crystal	space group	system	method	κL along the highest-κL direction (BTE, HSE06, 300 K) [W m-1 K-1]	isotopically pure mean κL at 300 K (HSE06, BTE) [W m-1 K-1]	HSE06-BTE ratio of four-phonon to total scattering for heat-conducting modes at T = 300 K [%]	cutoff MFP giving half of the total lattice thermal conductivity at 300 K by the BTE with the HSE06 hybrid functional [nm]	lattice thermal conductivity along the a axis at 300 K from the Boltzmann transport equation with HSE06 [W m-1 K-1]	κph,b (300 K, HSE06 BTE) [W m-1 K-1]
orthorhombic CuLaO3	Pnma	temperature: 300	HSE	12.93	8.55	3.0	39.2	5.21	12.93
MgAlAsSe	Pmm2	temperature: 300	HSE	23.19	18.01	13.6	125.6	23.19	12.42